First-principles data

Calculations on MgZrO3 (R-3) with PBE yield an elastic constant C44 of 64.55 GPa, a highest zone-centre vibration of the computed cell of 638.5 cm⁻¹, a Poisson's ratio (Hill average) of 0.290, a longitudinal speed of sound in a polycrystal of 7.206 km/s, a transverse speed of sound in a polycrystal of 3.918 km/s and an elastic Debye temperature of 570.5 K.
With PET-OMat-S+D3(BJ) (machine-learned potential), we obtain for rhombohedral BiSbSTe$_2$ (R3m, no. 160) an elastic constant C44 of 20.59 GPa.
Calculations on trigonal NiCu$_2$Al (P3m1, no. 156) with EAM (force field) yield an elastic constant C44 of 24.99 GPa, a Poisson's ratio (Hill average) of 0.331, a longitudinal speed of sound in a polycrystal of 3.959 km/s, a transverse speed of sound in a polycrystal of 1.990 km/s and an elastic Debye temperature of 285.5 K.
With SevenNet-l3i5 (machine-learned potential), we obtain for Ta2MoCo9 (R3m) an elastic constant C44 of 58.35 GPa.
Calculations on trigonal Sc$_3$In$_2$GaN$_6$ (P3m1, no. 156) with PET-OMAD-S (machine-learned potential) yield an elastic constant C44 of 57.61 GPa, a highest zone-centre vibration of the computed cell of 640.4 cm⁻¹ and an energy of mixing from ScInN2 and ScGaN2 in the P3m1 structure of 13.85 meV/atom.
With SevenNet-0+D3(BJ) (machine-learned potential), we obtain for trigonal YSc$_3$In$_4$Al$_4$N$_{12}$ (P3m1, no. 156) an elastic constant C44 of 86.23 GPa, a highest zone-centre vibration of the computed cell of 652.9 cm⁻¹, an energy of mixing from ScInAlN3 and YInAlN3 in the P3m1 structure of 8.428 meV/atom, a Poisson's ratio (Hill average) of 0.311, a longitudinal speed of sound in a polycrystal of 6.878 km/s and a transverse speed of sound in a polycrystal of 3.605 km/s.
With PET-OMat-S (machine-learned potential), we obtain for rhombohedral TiMoNH (R3m, no. 160) an elastic constant C44 of 120.2 GPa, a Poisson's ratio (Hill average) of 0.293, a longitudinal speed of sound in a polycrystal of 7.575 km/s, a transverse speed of sound in a polycrystal of 4.096 km/s and an elastic Debye temperature of 646.1 K.
Calculations on rhombohedral BiSb$_3$Se$_6$ (R3m, no. 160) with PET-MAD-S 1.6+D3(BJ) (machine-learned potential) yield an elastic constant C44 of 23.12 GPa.
Calculations on rhombohedral ordered Bi$_2$Te$_{1.5}$Se$_{1.5}$ (R$\bar{3}$m, no. 166) with LDA yield an elastic constant C44 of 37.60 GPa and a Poisson's ratio (Hill average) of 0.265.
Calculations on CuAu-ordered In$_{0.5}$Ga$_{0.5}$Sb (P$\bar{4}$m2, no. 115) with PBE+D3(BJ) (remark: doubtful) yield an elastic constant C44 of 28.68 GPa, a Poisson's ratio (Hill average) of 0.297, a longitudinal speed of sound in a polycrystal of 3.642 km/s, a transverse speed of sound in a polycrystal of 1.958 km/s and an elastic Debye temperature of 204.5 K.
With PET-OMat-S (machine-learned potential), we obtain for CuGaSSe (P3m1) an elastic constant C44 of 22.14 GPa, a Poisson's ratio (Hill average) of 0.353, a longitudinal speed of sound in a polycrystal of 4.319 km/s, a transverse speed of sound in a polycrystal of 2.061 km/s and an elastic Debye temperature of 249.0 K.
With PET-OMat-S+D3(BJ) (machine-learned potential), we obtain for SnGeS4 (P3m1) an elastic constant C44 of 5.14 GPa and a Poisson's ratio (Hill average) of 0.298.
With SevenNet-0 (machine-learned potential), we obtain for trigonal ordered Sn$_{0.25}$Ge$_{0.375}$Si$_{0.375}$ (P3m1, no. 156) an elastic constant C44 of 3.21 GPa, a Poisson's ratio (Hill average) of 0.419 and a Vickers hardness (empirical estimate) of 1.334 GPa.
With PET-OMAD-S (machine-learned potential), we obtain for rhombohedral YSc$_2$Al$_2$N$_5$ (R3m, no. 160) an elastic constant C44 of 121.6 GPa and a Poisson's ratio (Hill average) of 0.225.
With PET-OMat-S (machine-learned potential), we obtain for tetragonal TiTa$_2$Ru$_3$ (P4/mmm, no. 123) an elastic constant C44 of 74.93 GPa.
Calculations on rhombohedral Si$_5$C$_3$Ge$_2$ (R3m, no. 160) with SevenNet-0 (machine-learned potential) yield an elastic constant C44 of 31.35 GPa, a Poisson's ratio (Hill average) of 0.359 and a Vickers hardness (empirical estimate) of 5.121 GPa.
With MACE-MPA-0 (machine-learned potential), we obtain for tetragonal Sr$_2$ZrSnO$_6$ (P4/mmm, no. 123) an elastic constant C44 of 70.91 GPa, a Poisson's ratio (Hill average) of 0.258, a longitudinal speed of sound in a polycrystal of 6.778 km/s, a transverse speed of sound in a polycrystal of 3.870 km/s and an elastic Debye temperature of 527.3 K.
Calculations on tetragonal LaMnRuSi$_2$ (I$\bar{4}$m2, no. 119) with PET-OMat-S (machine-learned potential) yield an elastic constant C44 of 85.55 GPa, a Poisson's ratio (Hill average) of 0.249, a longitudinal speed of sound in a polycrystal of 5.594 km/s, a transverse speed of sound in a polycrystal of 3.233 km/s and an elastic Debye temperature of 410.5 K.
Calculations on trigonal ScCu$_2$InO$_4$ (P$\bar{3}$m1, no. 164) with MACE-MPA-0 (machine-learned potential) yield an elastic constant C44 of 15.23 GPa.
With PET-OMAD-S (machine-learned potential), we obtain for tetragonal TiVC$_2$ (P4/mmm, no. 123) an elastic constant C44 of 141.2 GPa, a Poisson's ratio (Hill average) of 0.225, a longitudinal speed of sound in a polycrystal of 9.355 km/s, a transverse speed of sound in a polycrystal of 5.576 km/s and an elastic Debye temperature of 875.0 K.
Calculations on rhombohedral ordered PbTe$_{0.25}$Se$_{0.75}$ (R3m, no. 160) with PBE yield an elastic constant C44 of 10.64 GPa, a Poisson's ratio (Hill average) of 0.309, a longitudinal speed of sound in a polycrystal of 2.502 km/s, a transverse speed of sound in a polycrystal of 1.315 km/s and an elastic Debye temperature of 138.0 K.
With MACE-MPA-0 (machine-learned potential), we obtain for rhombohedral KBiO$_3$ (R$\bar{3}$, no. 148) an elastic constant C44 of 14.89 GPa, a highest zone-centre vibration of the computed cell of 552.2 cm⁻¹, a Poisson's ratio (Hill average) of 0.302, a longitudinal speed of sound in a polycrystal of 3.665 km/s, a transverse speed of sound in a polycrystal of 1.953 km/s and an elastic Debye temperature of 247.6 K.
Calculations on rhombohedral Hf$_8$B$_3$NO$_4$ (R$\bar{3}$m, no. 166) with MACE-MPA-0 (machine-learned potential) yield an elastic constant C44 of 79.69 GPa, a highest zone-centre vibration of the computed cell of 618.7 cm⁻¹, an energy of mixing from Hf2BO and Hf2NO in the R-3m structure of -27.23 meV/atom, a Poisson's ratio (Hill average) of 0.279, a longitudinal speed of sound in a polycrystal of 4.671 km/s and a transverse speed of sound in a polycrystal of 2.587 km/s.
Calculations on tetragonal Fe$_2$CoNi$_2$ (I4/mmm, no. 139) with EAM (force field) yield an elastic constant C44 of 107.0 GPa, a Poisson's ratio (Hill average) of 0.334, a longitudinal speed of sound in a polycrystal of 5.134 km/s, a transverse speed of sound in a polycrystal of 2.564 km/s and an elastic Debye temperature of 382.3 K.
With PET-OMAD-S (machine-learned potential), we obtain for Rb2PtCl3Br3 (R3m, no. 160) an elastic constant C44 of 5.75 GPa.
Calculations on rhombohedral Hf$_6$ZrC$_7$ (R$\bar{3}$m, no. 166) with PET-MAD-S 1.6 (machine-learned potential) yield an elastic constant C44 of 184.6 GPa and a Poisson's ratio (Hill average) of 0.186.
Calculations on tetragonal LiAg$_2$Cd (P4/mmm, no. 123) with PET-MAD-S 1.6 (machine-learned potential) yield an elastic constant C44 of 42.97 GPa and a Poisson's ratio (Hill average) of 0.358.
Calculations on hexagonal WO$_3$ (P6/mmm, no. 191) with PBE yield an elastic constant C44 of 61.32 GPa.
With MACE-MPA-0 (machine-learned potential), we obtain for tetragonal V$_2$MnFe (P4/mmm, no. 123) an elastic constant C44 of 91.50 GPa and a Poisson's ratio (Hill average) of 0.304.
Calculations on rhombohedral Ca$_3$La$_3$CdPb (R$\bar{3}$m, no. 166) with SevenNet-l3i5 (machine-learned potential) yield an elastic constant C44 of 11.31 GPa, a highest zone-centre vibration of the computed cell of 178.0 cm⁻¹, a Poisson's ratio (Hill average) of 0.303, a longitudinal speed of sound in a polycrystal of 2.911 km/s, a transverse speed of sound in a polycrystal of 1.548 km/s and an elastic Debye temperature of 160.1 K.
With PET-OMat-S (machine-learned potential), we obtain for trigonal WMo$_2$CrN$_4$ (P$\bar{3}$m1, no. 164) an elastic constant C44 of 201.3 GPa, a Poisson's ratio (Hill average) of 0.251, a longitudinal speed of sound in a polycrystal of 7.523 km/s, a transverse speed of sound in a polycrystal of 4.337 km/s and an elastic Debye temperature of 671.1 K.
With PET-MAD-S 1.6+D3(BJ) (machine-learned potential), we obtain for rhombohedral ordered Hg$_{0.5}$Zn$_{0.5}$Se$_{0.5}$Te$_{0.5}$ (R3m, no. 160) an elastic constant C44 of 16.45 GPa, a Poisson's ratio (Hill average) of 0.339, a longitudinal speed of sound in a polycrystal of 3.200 km/s, a transverse speed of sound in a polycrystal of 1.581 km/s and an elastic Debye temperature of 173.2 K.